Calculated properties

Within CCSD(T)//ωB97X-D3(BJ), gaseous TiF2(NMe2) (name: (dimethylamido)difluorotitanium) (remark: not checked against measurements; a ground state's spin is unsure; this method's vertical and adiabatic electronic energies are in an impossible order, so at least one is poor) is found to have an electron affinity (adiabatic) of 0.41 eV. the reaction Ti(CH3)Cl3* + H* → TiCl3* + CH4* on Si/Ti-terminated C54-TiSi2(131) (axes a < b < c) was studied in harmonic transition-state theory on r²SCAN+rVV10//rev-vdW-DF2 (remark: the same calculation in rev-vdW-DF2 missed its lab check on barriers), where its lg(k_f/s⁻¹) at 200 °C, site-normalised, unit coverages equals 5.0, its lg(k_f/s⁻¹) at 300 °C, site-normalised, unit coverages equals 6.5, its lg(k_f/s⁻¹) at 400 °C, site-normalised, unit coverages equals 7.5 and its common logarithm of the rate constant of the back reaction in s⁻¹ per site, at 300 °C and unit coverages equals -6.5.